The Si primary knock-on atom (PKA) in Si (silicon) (Fd-3m, #227) (struck atom bonded to 4 Si, 15.7 eV transferred, single event, 144 atoms per cell, 0 K, initial momentum along [0.03 -1 0.37], 43° off the direction to a bonded atom, Si lying 4.3 Å downrange at a lateral offset of 1.2 Å) was studied in r²SCAN (remark: not checked against measurements), where its potential energy over the perfect crystal's (at the trajectory's highest frame) equals 13.64 eV.
Within r²SCAN, the N primary knock-on atom (PKA) in Si3N4 (silicon nitride) (β-phase Si3N4, 20.6 eV primary knock-on atom from a site off the C3 axes, 3-fold coordinated by Si, 182-atom simulation cell at 0 K, launched roughly 3° off the direction that stretches one of its bonds, 54° from head-on with a bonded neighbour, 93° to the c-axis, aimed to miss the N atom 4.2 Å ahead by 0.2 Å, one run) (remark: not checked against measurements) is found to have a potential energy over the perfect crystal's (at the trajectory's highest frame) of 16.55 eV.